First-principles data

Calculations on V_O in a-In-Al-Zn-O (In:Al:Zn = 3:1:2) (mean across sites) with HSE06 (relaxed in HSE06) (remark: a learned potential made the glass; probably too shallow; leaves out levels buried in the valence band, so may be too shallow; some of its traps are shallow in r2SCAN, and may ionise in a larger cell) yield an occupied Kohn–Sham defect level relative to the CBM, q = 0 of -1.30 eV.
Calculations on a-In-Ti-O (In:Ti = 5:1) containing an H_i defect (mean across sites) with DD-PBE0 (remark: a learned potential made the glass; not checked against measurements; leaves out levels buried in the valence band, so may be too shallow; some of its traps are shallow in r2SCAN, and may ionise in a larger cell) yield a filled Kohn-Sham defect level relative to the conduction band minimum, charge -1, as a hydroxyl beside two trapped electrons of -1.60 eV.
Calculations on oxygen vacancy in amorphous mixed In–Si oxide, metal ratio In:Si = 5:1 (mean across sites) with HSE (remark: a learned potential made the glass; probably too shallow; leaves out levels buried in the valence band, so may be too shallow; some of its traps are shallow in r2SCAN, and may ionise in a larger cell) yield an occupied Kohn–Sham defect level relative to the CBM, q = 0 of -1.23 eV.